Relaxed structures from a DFT study of O on Sb's site at the intrinsic stacking fault on (111) in AlSb (F-43m)

They can include metastable forms, forms that only their symmetry keeps from distorting, and reference structures, such as a clean host or a free molecule. Many lattices were held, and may come from another functional. Learned potentials proposed many of the starting structures, and made any amorphous part.

A periodic cell with the fault and a point defect at one site (96 Al, 1 O and 95 Sb atoms, charge +1), relaxed in r2SCAN:
192
Lattice="13.1117 -7.5701 0 0 15.1401 0 0 0 28.5801" pbc="T T T"
Al 10.9 3.736 -0.002
Al 2.185 11.308 0.03
Al 6.582 11.306 -0.002
Al 4.802 -0.252 0.153
Al 12.68 7.319 0.152
Sb 2.185 3.638 2.363
Sb 0.007 7.514 2.642
Sb 4.363 7.514 2.642
Sb 10.923 -3.81 2.659
Sb 4.363 -0.025 2.724
Sb 8.742 -0.028 2.663
Sb 10.928 3.738 2.666
Sb 6.558 3.76 2.659
Sb 8.74 7.542 2.663
Sb 2.185 11.289 2.684
Sb 6.554 11.308 2.666
Sb 0.007 15.115 2.724
Al 2.185 6.161 3.425
Al 0.032 2.542 3.519
Al 4.339 2.542 3.519
Al 6.585 -1.317 3.576
Al 10.931 -1.291 3.558
Al 8.734 2.492 3.566
Al 13.105 2.458 3.565
Al 6.552 6.279 3.558
Al 10.898 6.253 3.576
Al 4.377 10.028 3.565
Al 8.749 10.062 3.566
Al 2.185 13.794 3.571
Sb 2.186 6.238 6.132
Sb 6.555 -1.288 6.243
Sb 10.929 -1.284 6.23
Sb 0.01 2.506 6.198
Sb 4.361 2.506 6.198
Sb 8.741 2.5 6.235
Sb 6.554 6.286 6.23
Sb 10.928 6.282 6.242
Sb 0 10.056 6.232
Sb 4.371 10.056 6.232
Sb 8.742 10.07 6.235
Sb 2.186 13.856 6.237
Al 8.749 -2.546 7.13
Al 2.186 1.249 7.115
Al 6.546 1.247 7.111
Al 10.924 1.236 7.132
Al 0.01 5.024 7.108
Al 4.362 5.024 7.108
Al 8.735 5.024 7.13
Al 2.186 8.763 7.081
Al 6.559 8.806 7.133
Al 10.937 8.817 7.111
Al 0.003 12.582 7.125
Al 4.369 12.582 7.125
Sb 8.742 -2.533 9.801
Sb 10.927 1.249 9.804
Sb 2.186 1.253 9.788
Sb 6.55 1.253 9.786
Sb 0.005 5.037 9.784
Sb 4.367 5.037 9.784
Sb 8.741 5.037 9.8
Sb 2.186 8.802 9.765
Sb 6.557 8.82 9.804
Sb 10.934 8.823 9.786
Sb 0.001 12.602 9.796
Sb 4.37 12.602 9.796
Al 10.933 -3.793 10.69
Al 4.368 -0.01 10.691
Al 8.736 -0.006 10.695
Al 2.186 3.776 10.692
Al 6.551 3.777 10.69
Al 10.927 3.775 10.699
Al 0.005 7.558 10.695
Al 4.367 7.558 10.695
Al 8.748 7.564 10.695
Al 2.186 11.329 10.679
Al 6.557 11.345 10.699
Al 0.004 15.13 10.691
Sb 6.555 -3.778 13.385
Sb 10.931 -3.78 13.378
Sb 0.003 0.003 13.378
Sb 4.369 0.003 13.378
Sb 8.737 0.006 13.382
Sb 2.186 3.789 13.379
Sb 6.553 3.791 13.378
Sb 10.928 3.792 13.385
Sb 0.007 7.577 13.384
Sb 4.365 7.577 13.384
Sb 8.747 7.576 13.382
Sb 2.186 11.356 13.37
Al 10.933 -6.301 14.283
Al 4.366 -2.518 14.283
Al 8.745 -2.518 14.282
Al 2.186 1.267 14.281
Al 6.55 1.269 14.283
Al 10.927 1.267 14.277
Al 0.002 5.054 14.282
Al 4.369 5.054 14.282
Al 8.739 5.052 14.281
Al 2.186 8.847 14.297
Al 6.556 8.837 14.277
Al 0.006 12.622 14.282
Sb 10.938 -6.288 16.973
Sb 4.369 -2.5 16.974
Sb 8.749 -2.507 16.971
Sb 2.186 1.283 16.97
Sb 6.546 1.282 16.973
Sb 10.927 1.281 16.964
Sb 0.005 5.071 16.97
Sb 4.368 5.071 16.97
Sb 8.736 5.063 16.971
Sb 2.186 8.88 16.992
Sb 6.557 8.851 16.964
Sb 0.003 12.64 16.974
Al 8.738 0.022 17.849
Al 8.746 7.592 17.849
Al 6.558 -3.764 17.855
Al 10.937 -3.765 17.87
Al 0.01 0.02 17.875
Al 4.363 0.02 17.875
Al 2.186 3.806 17.864
Al 6.547 3.805 17.87
Al 10.926 3.806 17.855
Al 0.004 7.598 17.86
Al 4.369 7.598 17.86
Al 2.186 11.408 17.912
Sb 6.556 -3.756 20.532
Sb 8.735 0.033 20.524
Sb 2.186 3.817 20.542
Sb 10.927 3.814 20.533
Sb 0.006 7.611 20.536
Sb 4.366 7.611 20.536
Sb 8.748 7.604 20.524
Sb 10.943 -3.757 20.551
Sb 0.01 0.034 20.56
Sb 4.361 0.034 20.56
Sb 6.539 3.813 20.551
Sb 2.186 11.457 20.61
Al 8.746 -5.013 21.413
Al 6.554 -1.231 21.415
Al 10.923 -1.221 21.403
Al 8.737 2.557 21.413
Al 2.186 6.342 21.427
Al 6.56 6.349 21.403
Al 10.929 6.339 21.415
Al 0.007 10.136 21.426
Al 4.365 10.136 21.426
Al 0.018 2.55 21.456
Al 4.353 2.55 21.457
Al 2.185 -1.151 21.576
Sb 8.746 -5.008 24.094
Sb 6.554 -1.239 24.096
Sb 10.907 -1.196 24.076
Sb 0.025 2.565 24.144
Sb 4.343 2.565 24.145
Sb 8.735 2.562 24.094
Sb 2.185 6.329 24.103
Sb 10.928 6.331 24.096
Sb 6.574 6.374 24.076
Sb 0.011 10.146 24.105
Sb 4.359 10.146 24.105
Sb 2.185 -1.006 24.315
Al 10.938 -6.28 24.943
Al 6.543 1.29 24.943
Al 4.339 -2.456 24.961
Al 8.748 -2.487 24.977
Al 13.068 -2.471 24.963
Al 10.926 1.315 24.978
Al 4.413 5.099 24.964
Al 8.734 5.083 24.977
Al 2.185 8.853 24.975
Al 6.556 8.884 24.978
Al 0.031 12.684 24.961
Al 2.183 1.587 25.436
O 2.18 2.031 27.124
Sb 10.879 -6.269 27.633
Sb 6.603 1.301 27.633
Sb 0.021 5.004 27.629
Sb 4.348 5.002 27.629
Sb 0.006 12.546 27.646
Sb 4.363 12.546 27.646
Sb 8.736 -2.538 27.658
Sb 10.946 1.227 27.656
Sb 8.745 5.032 27.658
Sb 2.185 8.814 27.656
Sb 6.535 8.796 27.656
Al 2.183 3.463 28.119
Al 10.94 -3.754 28.572
Al 8.766 -0.025 28.571
Al 6.542 3.816 28.573
Al 0.021 7.518 28.554
Al 4.349 7.517 28.554
Al 8.716 7.545 28.571

A periodic cell with the fault and a point defect at one site (96 Al, 1 O and 95 Sb atoms, charge +1), relaxed in r2SCAN:
192
Lattice="13.1117 -7.5701 0 0 15.1401 0 0 0 28.5801" pbc="T T T"
Al 4.804 -0.251 0.17
Sb 0.025 0.043 2.638
Sb 2.159 3.74 2.637
Sb 10.945 3.802 2.65
Sb 4.365 7.544 2.649
Sb 10.935 -3.79 2.66
Sb 4.357 0.008 2.733
Sb 8.754 0.007 2.664
Sb 6.562 3.786 2.663
Sb 0.002 7.564 2.661
Sb 8.747 7.572 2.661
Sb 2.187 11.348 2.663
Sb 6.556 11.34 2.664
Al 8.758 2.536 3.545
Al 2.18 6.275 3.526
Al 10.952 6.329 3.526
Al 4.367 10.072 3.544
Al 8.755 -5.048 3.559
Al 6.587 -1.28 3.567
Al 10.935 -1.273 3.558
Al -0.001 2.523 3.617
Al 4.366 2.564 3.566
Al 6.56 6.31 3.555
Al 0 10.088 3.555
Al 2.147 13.862 3.566
Sb 2.189 -1.261 6.235
Sb 6.562 -1.265 6.237
Sb 10.929 -1.26 6.231
Sb 4.371 2.52 6.235
Sb 8.749 2.529 6.219
Sb 2.185 6.292 6.207
Sb 6.559 6.307 6.227
Sb 10.941 6.317 6.207
Sb 0.003 10.091 6.227
Sb 4.37 10.083 6.219
Sb 8.741 10.09 6.231
Sb 13.102 -5.041 6.275
Al 8.751 -2.529 7.124
Al 2.183 1.263 7.13
Al 6.565 1.266 7.114
Al 10.929 1.263 7.119
Al 4.372 5.048 7.118
Al 0.002 5.055 7.136
Al 8.754 5.054 7.106
Al 2.185 8.817 7.106
Al 6.556 8.83 7.119
Al 10.92 8.826 7.136
Al 0 12.616 7.118
Al 4.372 12.607 7.114
Sb 4.372 -2.526 9.789
Sb 8.742 -2.523 9.797
Sb 2.187 1.261 9.802
Sb 6.559 1.262 9.789
Sb 10.927 1.264 9.793
Sb 4.371 5.047 9.792
Sb 0.001 5.053 9.805
Sb 8.746 5.05 9.783
Sb 2.185 8.827 9.783
Sb 6.555 8.831 9.793
Sb 10.922 8.829 9.805
Sb 0 12.617 9.792
Al 6.557 -3.787 10.689
Al 10.928 -3.785 10.694
Al 0 -0.001 10.693
Al 4.374 -0.001 10.687
Al 8.744 0.002 10.689
Al 2.187 3.787 10.693
Al 6.56 3.788 10.681
Al 10.926 3.787 10.688
Al 0.001 7.576 10.694
Al 4.369 7.571 10.688
Al 8.738 7.568 10.694
Al 2.186 11.352 10.681
Sb 13.109 -7.569 13.38
Sb 6.555 -3.785 13.377
Sb 10.926 -3.784 13.381
Sb 4.371 0.001 13.375
Sb 8.741 0.002 13.376
Sb 2.184 3.788 13.38
Sb 6.556 3.788 13.371
Sb 10.924 3.788 13.376
Sb -0.001 7.574 13.381
Sb 4.368 7.572 13.376
Sb 8.738 7.57 13.38
Sb 2.184 11.355 13.371
Al 10.922 -6.308 14.278
Al 8.739 -2.521 14.273
Al 13.11 -2.519 14.277
Al 2.184 1.263 14.271
Al 6.556 1.265 14.269
Al 10.925 1.266 14.274
Al 4.371 5.048 14.272
Al 8.739 5.048 14.276
Al 2.184 8.834 14.276
Al 6.553 8.831 14.274
Al -0.001 12.617 14.272
Al 4.368 12.616 14.269
Sb 4.369 -2.523 16.958
Sb 8.738 -2.52 16.962
Sb 13.108 -2.516 16.968
Sb 2.181 1.266 16.961
Sb 6.556 1.266 16.958
Sb 10.927 1.266 16.963
Sb 8.741 5.05 16.966
Sb 13.109 5.048 16.962
Sb 4.369 5.051 16.962
Sb 2.184 8.834 16.966
Sb 6.554 8.832 16.963
Sb 10.92 8.833 16.968
Al 13.108 -7.568 17.847
Al 6.554 -3.785 17.848
Al 4.369 0.002 17.837
Al 8.742 0.004 17.849
Al 2.183 3.79 17.848
Al 6.554 3.788 17.849
Al 2.183 11.358 17.85
Al 10.923 -3.781 17.852
Al 13.11 0.008 17.862
Al 10.925 3.787 17.856
Al 4.369 7.573 17.857
Al 8.735 7.571 17.863
Sb 10.911 -3.775 20.534
Sb 4.374 0 20.518
Sb 8.745 0.006 20.527
Sb 13.109 0.013 20.544
Sb 2.181 3.796 20.53
Sb 6.563 3.793 20.53
Sb 10.924 3.789 20.536
Sb 4.367 7.572 20.536
Sb 8.729 7.568 20.544
Sb 13.101 7.57 20.53
Sb 2.183 11.347 20.531
Sb 6.555 11.351 20.526
Al 13.102 -5.039 21.39
Al 6.562 -1.264 21.394
Al 10.927 -1.252 21.43
Al 4.372 2.527 21.382
Al 8.742 2.524 21.425
Al 13.105 2.537 21.442
Al 2.181 6.32 21.428
Al 6.542 6.309 21.442
Al 10.916 6.309 21.428
Al 4.372 10.095 21.425
Al 8.734 10.091 21.43
Al 2.184 13.877 21.381
Sb 13.043 -5.006 24.097
Sb 6.583 -1.277 24.073
Sb 10.926 -1.25 24.11
Sb 8.747 2.531 24.105
Sb 4.422 2.556 24.09
Sb 2.183 6.319 24.105
Sb 6.533 6.297 24.125
Sb 10.917 6.306 24.105
Sb -0.001 10.12 24.125
Sb 4.367 10.085 24.105
Sb 8.731 10.089 24.11
Sb 2.183 13.817 24.09
Al 2.173 1.269 24.48
Al 4.415 -2.527 24.965
Al 8.756 -2.531 25.005
Al 6.582 1.226 24.965
Al 10.933 1.272 25.011
Al 0.001 5.086 25.024
Al 8.729 5.053 25.01
Al 2.175 8.84 25.01
Al 6.55 8.822 25.011
Al 10.893 8.812 25.024
Al 4.342 5.063 25.058
Al 13.083 5.064 25.058
Sb 6.603 1.306 27.646
Sb 4.355 12.552 27.646
Sb 10.96 -6.283 27.686
Sb 13.106 -2.567 27.687
Sb 8.707 -2.504 27.676
Sb 10.983 1.329 27.685
Sb 4.172 4.824 27.717
Sb 8.738 5.045 27.681
Sb 6.525 8.748 27.684
Sb 2.185 8.834 27.681
Sb 0.092 12.897 27.717
O 1.506 1.65 28.216
Al 10.886 -3.762 28.557
Al 8.799 0.026 28.575
Al 0.269 0.47 28.569
Al 1.911 3.311 28.567
Al 6.51 3.827 28.576
Al 11.013 3.908 28.559
Al 4.307 7.432 28.558
Al 0.018 7.542 28.571
Al 8.774 7.568 28.571
Al 6.562 11.292 28.575
Al 2.125 11.372 28.576
